Crystal	System	Method	O-La distance of the newly formed bond in the product [Å]
LaF3(0001)	ligand transfer F* + Zn(acac)2 → acac* + ZnF(acac), which hands acac to a top La atom (originally bonded to 9 F), 1.33 nm² cell	r2SCAN+rVV10	2.63